Simulation summary

Q: What does r2SCAN give for dissolved Cd in NbAl3 (I4/mmm) (rich limits set by the pure elements or spontaneous vacancies, ignoring other compounds) (remark: this method missed its lab check)?
A: The equilibrium activation energy Q for diffusion via Al vacancies in the Nb-rich limit, measured from its lowest-energy site is 2.88 eV and the equilibrium activation energy Q for diffusion via Al vacancies in the Al-rich limit, measured from its lowest-energy site is 3.52 eV.